According to GGA-PBEsol, NbCo3 in P63mc has a formation energy per atom of -0.13 eV per atom. Measurements on NbCo3 (phase not stated) find a formation enthalpy of -14.1 kcal/mol (298 K).
At the vdW-DF2 level, NaBa2Cu3S5 in C2/m shows a formation energy per atom of -1.12 eV per atom.
According to r²SCAN+rVV10, LiGdF4 in I41/a has a formation energy per atom of -4.03 eV per atom.
According to MS2, H3PO4 in P21/c has a formation energy per atom of -1.52 eV per atom. In the lab, it shows a formation enthalpy of -1279 kJ/mol (single crystal, 298.15 K, relative to white phosphorus).
According to PBE0, β-NiAl has a formation energy per atom of -0.73 eV per atom. When it is measured, the formation enthalpy is -28.3 kcal/mol (CsCl type, 298 K).
According to optB86b-vdW, iridarsenite (IrAs2) has a formation energy per atom of -0.46 eV per atom.
At the r²SCAN+rVV10, corrected for spin-orbit coupling level, EuMg2Sb2 in P-3m1 shows a formation energy per atom of -0.91 eV per atom.
At the r²SCAN+D4 level, ZnAs in Pbca shows a formation energy per atom of -0.20 eV per atom.
At the r²SCANh level, Sc2Al in P63/mmc shows a formation energy per atom of -0.38 eV per atom.
According to GGA-PBEsol, chalcopyrite CuAlSe2 has a formation energy per atom of -0.60 eV per atom.
According to rev-vdW-DF2, beta-UO3 in P21 has a formation energy per atom of -3.05 eV per atom. Measurements on it find a formation enthalpy of -1220 kJ/mol, or -3.161 eV/atom (β).
At the RPBE level, Sr4V2O4(Se2O5)(SeO3)4 in Fdd2 (remark: it relaxed far from the starting structure) shows a formation energy per atom of -1.65 eV per atom.
At the PET-MAD (a learned potential that was trained on r²SCAN), at its own relaxed structure and not DFT's level, Fe2P-type Pt2Ge in P-62m shows a formation energy per atom of -0.36 eV per atom.
According to PBE0, KI in Fm-3m has a formation energy per atom of -1.65 eV per atom. In experiments on it, the formation enthalpy is -327.5 kJ/mol (298 K).
According to r²SCAN, LuAu2 in I4/mmm has a formation energy per atom of -0.92 eV per atom.
According to vdW-DF3-opt2, TmAu3 in Pmmn has a formation energy per atom of -0.77 eV per atom.